Computed values

Task: estimate the DD-RSH-CAM result for the I_Na^{0} defect in NaIn2GaI4 [P2/m] (32-atom host supercell) (remark: doubtful: the moment doesn't fit the electron count, so bands are partly filled on this k-mesh).
Answer: cell spin magnetic moment 1 μ_B and largest single-site spin moment (m_max) 0.134 μ_B

Q: What does PBEsol+D3 give for the P_i^{0} defect in InGaAlP3 [P1] (24-atom host supercell) (remark: doubtful)?
A: The cell spin magnetic moment is 0.333 μ_B and the largest single-site spin moment (m_max) is 0.048 μ_B.

Q: What does TASK give for the Bi_Se defect (site 2 of 2) in RbKLi2Se2 [P4mm] (1-in-8 replacement)?
A: The cell spin magnetic moment is 1 μ_B and the largest single-site spin moment (m_max) is 0.371 μ_B.

Task: estimate the r2SCAN result for the V_Si^{0} defect (site 11 of 12) in ordered Ge0.25Si0.75 [Pm] (32-atom host supercell) (remark: doubtful).
Answer: cell spin magnetic moment 0.274 μ_B and largest single-site spin moment (m_max) 0.036 μ_B